GGA-PBEsol run on LaPbAlTiO6 (space group P42/mmc, #131), -3% (001) biaxial strain, out-of-plane dimension fixed (remark: doubtful) finished: m_e* = 1.19 m_e
GGA-PBEsol run on ordered Si0.5Ge0.5 (space group P3m1, #156), at 4 GPa (remark: doubtful: the gap is so narrow that the bands may be inverted) finished: m_e* = 0.34 m_e
GGA-PBE run on ordered MoS0.5Se1.5, two-dimensional crystal, biaxially strained in plane by -1.5% (remark: doubtful) finished: m_e* = 0.65 m_e
GGA-PBEsol run on Al2GaN3 (space group P3m1, #156) finished: m_e* = 0.28 m_e
mBJ run on ordered SrHf0.5Ti0.5O3 (space group Fm-3m, #225), (001) plane strained biaxially by +2.4% finished: m_e* = 1.05 m_e
DFT-LDA run on ordered GeZr0.5Hf0.5O3 (space group P4/mmm, #123) (remark: doubtful) finished: m_e* = 0.27 m_e
GGA-PBE run on Ag2Cu2OS (space group Cmm2, #35) finished: m_e* = 0.59 m_e
GGA-PBEsol run on Hf2ZrS6, sheet, -2% biaxial strain in its plane (remark: doubtful) finished: m_e* = 0.37 m_e